[optB86b-vdW] tetragonal bismuth monotelluride (BiTe) [P4/mmm] (remark: doubtful: it includes the strain energy of another functional's geometry): energy difference ΔE vs. the rock salt (B1) structure = 2.77 meV/atom
[r2SCAN-L] zinc selenide (ZnSe), starting from the zincblende phase: energy difference ΔE vs. the rock salt (B1) structure = -307.9 meV/atom
[rSCAN] zinc-blende titanium carbide [F-43m] (remark: doubtful: it includes the strain energy of another functional's geometry): energy difference ΔE vs. the rock salt (B1) structure = 687.9 meV/atom
[TPSS] cubic niobium carbide (NbC) [F-43m] (remark: doubtful: it includes the strain energy of another functional's geometry): energy difference ΔE vs. the rock salt (B1) structure = 655.1 meV/atom
[RPA@r2SCAN] zinc-blende SrO [F-43m]: energy difference ΔE vs. the rock salt (B1) structure = 237.4 meV/atom
[RPA@r2SCAN] HgO [F-43m] (remark: doubtful: it includes the strain energy of another functional's geometry): energy difference ΔE vs. the rock salt (B1) structure = 27.88 meV/atom